Q: What does r²SCAN+rVV10 give for one Pt atom on free-standing monolayer 1H-MoS2 with Nb in place of one Mo (at the transition state for passing through)?
A: The shortest Pt-Nb distance is 2.86 Å and the deformation energy of the sheet is 6.48 eV.